According to r2SCAN+rVV10, an unsupported (110) slab of rutile TiO₂ (space group P42/mnm) containing 6 cation layers (2×1 cell, bare, 1 La on Ti sites and 1 F on O sites per 38 Å² cell, dopants in the outermost cation layer) (remark: not checked against measurements) has a mean effective co-ordination number of lanthanum of 4.3, an average La bond length of 2.288 Å, an average q_Bader(La) of 2.13 e, a mean cation-only coordination number of F of 2, an average F bond length of 2.030 Å and an average q_Bader(F) of -0.75 e.